Simulation summary

## indium phosphate (InPO$_4$) (I4$_1$/amd, no. 141)
DFT-r2SCAN results
mean electron effective mass: 0.38 m_e

## rock-salt MgSe (Fm-3m)
DFT-r2SCAN results
mean electron effective mass: 0.31 m_e

## Ca$_3$GeS$_2$Se$_2$ (Cm, no. 8)
r2SCAN, without spin-orbit coupling results
mean electron effective mass: 0.25 m_e

## GeMgO$_5$Sn (C2/c, no. 15)
DFT-r2SCAN results
mean electron effective mass: 0.33 m_e

## Ba$_2$Br$_2$CrS$_2$ (I4/mmm, no. 139)
r2SCAN+rVV10 results
mean electron effective mass: 0.65 m_e

## Br$_2$CY$_2$ (P$\bar{3}$m1, no. 164)
r2SCAN+rVV10 results
mean electron effective mass: 0.52 m_e

## CuP$_3$Si$_2$ (Cc, no. 9)
r2SCAN+rVV10 results
mean electron effective mass: 0.37 m_e

## TlGeSbO6 (P312)
DFT-r2SCAN results
mean electron effective mass: 0.18 m_e